First-principles data

When Be2CdZn2S5 [R3m, #160] (at 12 GPa) is calculated with r²SCAN, the lowest zone-center optical phonon frequency (negative if imaginary) is 31.09 1/cm, the average high-frequency dielectric constant is 5.483, the static refractive index n(0) averaged over directions is 2.342 and the refractive index difference ne − no is 0.098.

We ran MS0 on ScIn2AlN4 [C2/m, #12] and found that its atomic volume is 11.3 Å^3/atom.

We ran r²SCAN on NbTaAl10 [P312, #149] and found that its ΔHf is -0.21 eV atom⁻¹.

We ran GGA-PBEsol on AlP [P42/mnm] (-1.5% biaxial strain in the (100) plane) and found that its E_strain is 2.892 meV atom⁻¹ and its mean biaxial stress (tension positive) is -1.369 GPa.

We ran r2SCAN+D3(BJ) on BiSb3STe5 [Pm, #6] (-1.2% uniaxial strain along [001]) and found that its largest Bi–ligand distance in the first coordination shell is 3.133 Å and its mean lateral strain ε_lat is 0.239 %.

We ran r²SCAN on Hf4ZrCu [P4/mmm, #123] and found that its N(E) within ~0.2 eV of EF is 1.000 states/eV per atom, its directionally averaged bare plasma frequency is 3.768 eV, its ab-plane unscreened plasma frequency is 4.048 eV, its intraband plasma energy for polarisation parallel to the c axis is 3.134 eV, its direction-averaged ρλ is 12.69 10⁻¹⁶ Ω m² and its resistivity–mean free path product in the basal plane is 10.89 10⁻¹⁶ Ω m².

When AgAlSeTe [I212121, #24] is calculated with r²SCAN, the average electron effective mass is 0.16 m_e.

When SrCaMnSeO6 [I-4, #82] is calculated with r²SCAN (remark: not the ground state), the ΔHf is -2.08 eV atom⁻¹.

When PtAuAgZn [P4mm, #99] is calculated with WC, the calculated energy gap is 0.00 eV.

When RbMgScCl6 [P312, #149] is calculated with GGA-PBEsol, the atomic volume is 29.2 Å^3/atom.

We ran SCAN+rVV10 on KMgP [P4/nmm] and found that its atomic volume is 24.5 Å^3/atom.

We ran HSE06 on Al7P4As2Sb [R3m] (on the lattice of Ga7P4As2Sb) and found that its calculated Eg (direct) is 1.440 eV.

We ran HSE06 on VCr3 [Immm] (remark: without LO-TO splitting) and found that its maximum zone-center phonon frequency (no LO-TO splitting) is 362 1/cm.

When Zn6S3Se2Te [R3m] is calculated with r²SCAN (remark: without LO-TO splitting), the maximum zone-center phonon frequency (no LO-TO splitting) is 335 1/cm.

We ran HSE06 on Ga2PSb [Pmc21, #26] and found that its calculated energy gap is 0.85 eV.

When FrNiH [Cmcm, #63] is calculated with HSE06 (remark: doubtful), the calculated energy gap is 0.42 eV.